Computed values

## CuH (space group P63mc), +1% biaxial strain in the (10-10) plane
GGA-PBE results
min. optical phonon freq. at Γ (imag. as negative): 84.67 cm-1

## Li₂Mn₂Si₂O₇ (space group Ama2)
PBE+U results
magnetization M: 0.00 μ_B/atom